First-principles data

Calculations on ZrSi5C6 (P3m1) with GFN1-xTB (tight binding) (remark: without LO-TO splitting) yield a highest Γ-point phonon frequency of 831 cm⁻¹.